Simulation summary

* isolated system of one neutral magnesium atom and one neutral potassium atom, lowest state found, referenced to the free atoms: scalar-relativistic PBE0 (remark: not checked against measurements) interatomic potential at 0.9 Å 101.1 eV, interatomic potential at 1 Å 72.74 eV, interatomic potential at 1.1 Å 51.49 eV, interatomic potential at 1.2 Å 36.09 eV, interatomic potential at 1.3 Å 25.35 eV, interatomic potential at 1.4 Å 18.04 eV
* isolated system of one neutral manganese atom and one neutral gold atom, lowest state found, referenced to the free atoms: scalar-relativistic ωB97M-V (remark: not checked against measurements) interatomic potential at 2.2 Å -1.064 eV
* isolated system of one neutral magnesium atom and one neutral selenium atom, lowest state found, referenced to the free atoms: scalar-relativistic MP2 (remark: not checked against measurements) interatomic potential at 1.8 Å 0.404 eV, interatomic potential at 2 Å -1.464 eV, interatomic potential at 2.2 Å -1.998 eV
* isolated system of one neutral oxygen atom and one neutral gold atom, lowest state found, referenced to the free atoms: scalar-relativistic LDA (remark: not checked against measurements) interatomic potential at 1.8 Å -3.732 eV
* isolated system of one neutral magnesium atom and one neutral rhenium atom, lowest state found, referenced to the free atoms: scalar-relativistic LDA (remark: not checked against measurements) interatomic potential at 0.6 Å 709.7 eV, interatomic potential at 0.7 Å 414.0 eV, interatomic potential at 0.8 Å 256.7 eV
* isolated system of one neutral chlorine atom and one neutral niobium atom, lowest state found, referenced to the free atoms: scalar-relativistic MP2 (remark: not checked against measurements) interatomic potential at 0.35 Å 3490.0 eV, interatomic potential at 0.4 Å 2478.9 eV, interatomic potential at 0.45 Å 1761.1 eV, interatomic potential at 0.5 Å 1285.6 eV, interatomic potential at 0.6 Å 743.2 eV, interatomic potential at 0.7 Å 460.8 eV
* isolated system of one neutral nitrogen atom and one neutral bromine atom, lowest state found, referenced to the free atoms: scalar-relativistic MP2 (remark: not checked against measurements) interatomic potential at 0.5 Å 525.6 eV, interatomic potential at 0.6 Å 305.4 eV, interatomic potential at 0.7 Å 186.6 eV, interatomic potential at 0.8 Å 113.3 eV, interatomic potential at 0.9 Å 66.77 eV, interatomic potential at 1 Å 37.96 eV
* isolated system of one neutral sodium atom and one neutral tantalum atom, lowest state found, referenced to the free atoms: scalar-relativistic r2SCAN (remark: not checked against measurements; lacks spin-orbit coupling, which matters here) interatomic potential at 2.6 Å -0.524 eV
* an isolated pair of neutral N and Ru atoms, lowest electronic state found, relative to the separate atoms: scalar-relativistic MP2 (remark: not checked against measurements) interatomic potential at 1 Å 26.56 eV, interatomic potential at 1.1 Å 11.31 eV, interatomic potential at 1.2 Å 2.530 eV, interatomic potential at 1.3 Å -2.514 eV
* isolated system of one neutral aluminum atom and one neutral selenium atom, lowest state found, referenced to the free atoms: scalar-relativistic PBE0 (remark: not checked against measurements) interatomic potential at 0.2 Å 8423.9 eV, interatomic potential at 0.25 Å 5276.7 eV, interatomic potential at 0.3 Å 3445.0 eV, interatomic potential at 0.35 Å 2331.6 eV, interatomic potential at 0.4 Å 1640.4 eV, interatomic potential at 0.45 Å 1197.1 eV
* isolated system of one neutral boron atom and one neutral fluorine atom, lowest state found, referenced to the free atoms: scalar-relativistic r2SCAN (remark: not checked against measurements) interatomic potential at 0.05 Å 9366.3 eV, interatomic potential at 0.07 Å 6007.2 eV, interatomic potential at 0.1 Å 3613.8 eV, interatomic potential at 0.125 Å 2552.4 eV, interatomic potential at 0.15 Å 1877.1 eV, interatomic potential at 0.2 Å 1101.8 eV
* isolated system of one neutral cobalt atom and one neutral rhodium atom, lowest state found, referenced to the free atoms: scalar-relativistic ωB97M-V (remark: not checked against measurements) interatomic potential at 0.3 Å 7800.8 eV, interatomic potential at 0.35 Å 5239.4 eV, interatomic potential at 0.4 Å 3634.5 eV, interatomic potential at 0.45 Å 2596.3 eV, interatomic potential at 0.5 Å 1907.3 eV, interatomic potential at 0.6 Å 1016.5 eV
* isolated system of one neutral iron atom and one neutral krypton atom, lowest state found, referenced to the free atoms: scalar-relativistic PBE0 (remark: not checked against measurements) interatomic potential at 0.25 Å 9658.4 eV, interatomic potential at 0.3 Å 6375.5 eV, interatomic potential at 0.35 Å 4277.9 eV, interatomic potential at 0.4 Å 2920.6 eV, interatomic potential at 0.45 Å 2073.2 eV, interatomic potential at 0.5 Å 1522.3 eV
* isolated system of one neutral bromine atom and one neutral platinum atom, lowest state found, referenced to the free atoms: scalar-relativistic ωB97M-V (remark: not checked against measurements) interatomic potential at 0.8 Å 580.4 eV, interatomic potential at 0.9 Å 356.5 eV, interatomic potential at 1 Å 220.6 eV
* isolated system of one neutral nickel atom and one neutral tin atom, lowest state found, referenced to the free atoms: scalar-relativistic Hartree-Fock (remark: not checked against measurements) interatomic potential at 2.2 Å 0.822 eV
* isolated system of one neutral helium atom and one neutral niobium atom, lowest state found, referenced to the free atoms: scalar-relativistic PBE0 (remark: not checked against measurements) interatomic potential at 1.3 Å 4.901 eV, interatomic potential at 1.4 Å 2.939 eV, interatomic potential at 1.5 Å 1.716 eV, interatomic potential at 1.6 Å 0.977 eV, interatomic potential at 1.8 Å 0.305 eV, interatomic potential at 2 Å 0.117 eV
* isolated system of one neutral scandium atom and one neutral xenon atom, lowest state found, referenced to the free atoms: scalar-relativistic CCSD(T) (remark: not checked against measurements) interatomic potential at 2.6 Å 0.994 eV, interatomic potential at 2.8 Å 0.586 eV, interatomic potential at 3 Å 0.366 eV, interatomic potential at 3.25 Å 0.207 eV, interatomic potential at 3.5 Å 0.112 eV, interatomic potential at 3.75 Å 0.052 eV
* an isolated pair of neutral B and Tc atoms, lowest electronic state found, relative to the separate atoms: scalar-relativistic LDA (remark: not checked against measurements) interatomic potential at 1.5 Å -4.599 eV
* isolated system of one neutral ruthenium atom and one neutral thallium atom, lowest state found, referenced to the free atoms: scalar-relativistic ωB97M-V (remark: not checked against measurements; lacks spin-orbit coupling, which matters here) interatomic potential at 1.1 Å 186.5 eV, interatomic potential at 1.2 Å 122.3 eV, interatomic potential at 1.3 Å 80.54 eV, interatomic potential at 1.4 Å 53.04 eV, interatomic potential at 1.5 Å 34.76 eV, interatomic potential at 1.6 Å 22.51 eV
* isolated system of one neutral lithium atom and one neutral silicon atom, lowest state found, referenced to the free atoms: scalar-relativistic MP2 (remark: not checked against measurements) interatomic potential at 0.05 Å 8691.8 eV, interatomic potential at 0.07 Å 5573.7 eV, interatomic potential at 0.1 Å 3339.6 eV, interatomic potential at 0.125 Å 2353.4 eV, interatomic potential at 0.15 Å 1735.8 eV, interatomic potential at 0.2 Å 1044.5 eV
* an isolated pair of neutral Ru and Ba atoms, lowest electronic state found, relative to the separate atoms: scalar-relativistic CCSD(T) (remark: not checked against measurements; less sure, as one determinant describes the pair poorly) interatomic potential at 0.8 Å 671.5 eV
* an isolated pair of neutral Cr and Cs atoms, lowest electronic state found, relative to the separate atoms: scalar-relativistic r2SCAN (remark: not checked against measurements) interatomic potential at 1.3 Å 50.97 eV, interatomic potential at 1.4 Å 34.66 eV, interatomic potential at 1.5 Å 23.71 eV, interatomic potential at 1.6 Å 16.36 eV, interatomic potential at 1.8 Å 7.681 eV, interatomic potential at 2 Å 3.611 eV
* isolated system of one neutral strontium atom and one neutral silver atom, lowest state found, referenced to the free atoms: scalar-relativistic LDA (remark: not checked against measurements) interatomic potential at 2.2 Å -0.294 eV, interatomic potential at 2.4 Å -1.199 eV, interatomic potential at 2.6 Å -1.596 eV
* an isolated pair of neutral H and K atoms, lowest electronic state found, relative to the separate atoms: scalar-relativistic r2SCAN (remark: not checked against measurements) interatomic potential at 0.6 Å 42.66 eV, interatomic potential at 0.7 Å 26.54 eV, interatomic potential at 0.8 Å 17.48 eV, interatomic potential at 0.9 Å 12.14 eV, interatomic potential at 1 Å 8.398 eV, interatomic potential at 1.1 Å 5.729 eV